Calculated properties

According to r²SCAN+rVV10, the ligand transfer F* + BBr3 → Br* + BFBr2, which hands Br to a top Hf atom (originally bonded to 5 F and 3 O) on m-HfO2(-111) fluorinated to 18.3 F per nm² (1.31 nm² cell) (remark: the starting site has a lower form; the surface is metastable, as it has a lower form) has a Br-Hf distance at the transition state (a bond that the reaction forms) of 2.58 Å, a B-F distance at the transition state (a bond that the reaction forms) of 1.42 Å, a B-Br distance at the transition state (a bond that the reaction breaks) of 2.53 Å and a lower bound on the transition state's imaginary frequency of 95 cm-1.
At the rev-vdW-DF2 level, CH3 on the (211) surface of rhodium shows a shortest bond from adsorbate C to surface Rh of 2.10 Å, a shortest bond from adsorbate H to surface Rh of 1.92 Å and a longest C-H bond length within the adsorbate of 1.15 Å.
At the r²SCAN+rVV10 level, 1,3-dimethylimidazol-2-ylidene adsorbed on bare RuO2(110) (coverage 0.85 per nm², intact) (remark: the slab's magnetism is unchecked; the slab's magnetism is probably much exaggerated) shows a deformation energy of the surface of 0.29 eV, a deformation energy of the adsorbate of 0.25 eV, an interaction energy of the deformed adsorbate and surface of -3.77 eV and a nonlocal dispersion term of the adsorption energy of -0.61 eV.
According to rev-vdW-DF2, MoH2(cyclo[CCHCHCHCH])Cp adsorbed on Si-terminated tetragonal MoSi2(112) has a longest C-C bond length within the adsorbate of 1.52 Å and a longest Mo-H bond length within the adsorbate of 1.95 Å.